Calculated properties

We ran PBEsol+D3(BJ) on Cd<sub>2</sub>Al<sub>8</sub>As<sub>7</sub>PS<sub>2</sub> (space group Pm) (remark: doubtful: it includes the strain energy of another functional's geometry) and found that its energy relative to the composition-weighted average of CdAl<sub>4</sub>P<sub>4</sub>S and CdAl<sub>4</sub>As<sub>4</sub>S in their R3m forms is 1.388 meV atom⁻¹.